1. GaS2 in P-1, sheet, 3 layers: HSE06+D3 electron affinity χ 3.51 eV
2. BeZn4S5 in I-4m2: PBEsol+U effective mass of electrons 0.23 mₑ
3. (110) GaAlNP surface in Pmc21, 12.1 Å slab: HSE06 average nearest-neighbor distance 1.988 Å, film thickness measured between the outermost atomic centers 10.96 Å, minimum atomic pair distance r_min 1.765 Å
4. Cu4ZnAl in C2/m, (010) surface, 3.5 Å film: PBEsol (remark: doubtful) density of electronic states g(E) within roughly 0.2 eV on either side of the Fermi level 0.519 states/eV per atom
5. (010) In3Al2P4As surface in Imm2, 6.1 Å slab: PBEsol average nearest-neighbor distance 2.452 Å, film thickness measured between the outermost atomic centers 4.624 Å, minimum atomic pair distance r_min 2.358 Å
6. (001) Sc5Si2Te2 surface in Cmce, 10.8 Å slab: PET-OMat-S (machine-learned potential) surface energy per unit area 0.96 J/m2
7. InBP2 in R3m, sulfur dopant on a phosphorus site (S_P) (next to 3 B), 6.25% S-doped: r2SCAN (remark: doubtful: the result may have an error that comes from the set-up or the analysis) average distance from the impurity site to the 3 nearest atoms 2.462 Å
8. (110) Cs2LuAgF6 surface in Fm-3m, 6.4 Å slab: r2SCAN average nearest-neighbor distance 2.315 Å, film thickness measured between the outermost atomic centers 5.673 Å, minimum atomic pair distance r_min 2.070 Å
9. Cs2CdNiF6 in Fm-3m: mBJ (remark: not the ground state) magnetic moment 0.20 Bohr magnetons per atom
10. MgZn2Al3Sb3Te3 in Cm: PBEsol effective mass of electrons 0.10 mₑ
11. ZrIr2Ni in P4/mmm: MS1 (remark: doubtful: it includes the strain energy of another functional's geometry) enthalpy of formation -0.62 eV per atom
12. (010) cobalt phosphoselenide surface in Pca21, 11.1 Å slab: r2SCAN ionization potential (IP) 5.46 eV
13. Ni13Al3 in Amm2, Pb substituting for Al (next to 2 Al and 10 Ni), 1 in 6: PBEsol energy of substitution 2.82 eV
14. (110) NiAlP surface in F-43m, 15.4 Å slab: TASK density of electronic states g(E) within roughly 0.2 eV on either side of the Fermi level 0.127 states/eV per atom
15. Cd3ZnS4 in R3m, (11-20) surface, 6.0 Å film: HSE06 average nearest-neighbor distance 2.414 Å, film thickness measured between the outermost atomic centers 4.434 Å, minimum atomic pair distance r_min 2.263 Å
16. Ga2GeS in I-42d: mBEEF direction-averaged hole mass mh (harmonic mean) 0.236 mₑ
17. EuZnSbF, (100) film, about 8 Å thick, with As for the outermost Sb: PBEsol maximum local spin moment 6.716 μB
18. RbBS2, (11-20)-cut slab, ≈8 Å thick, Rb → K substitution at the outermost Rb sites: sX-LDA ionization potential (IP) 4.80 eV
19. Ti4MoSi3 in Cmmm, neutral silicon-on-molybdenum antisite (Si_Mo), supercell size: 32 atoms, reference: pure elements: r2SCAN formation energy E_f 0.68 eV
20. KHBr2 in I4/mcm, Se substituting for Br, 1 in 16: HSE12s calculated largest eigenvalue gap in the neighborhood of the Fermi level 3.387 eV, calculated gap between the highest occupied and lowest unoccupied levels 1.521 eV, net μ_spin per cell 1 μB, maximum local spin moment 0.140 μB
21. (11-20) SrPtTeO6 surface in P312, 7.9 Å slab: LDA (remark: doubtful: it includes the strain energy of another functional's geometry) surface energy per unit area 1.74 J/m2
22. Y4CS3 in I4/mmm, chlorine dopant on a sulfur site (Cl_S) (site 1 of 2), site fraction 1/12: r2SCAN+rVV10 density of electronic states g(E) within roughly 0.4 eV on either side of the Fermi level 0.303 states/eV per atom
23. Hg3Zn5FeSe9 in P3, pair in the far arrangement: PET-OMat-S (machine-learned potential) E_int of the pair (< 0 for attraction) 0.090 eV
24. PdZn3 in C2/m, neutral interstitial nitrogen atom (N_i), 32-atom supercell, Pd-rich conditions: GAM (remark: doubtful: it includes the strain energy of another functional's geometry) formation energy E_f 3.43 eV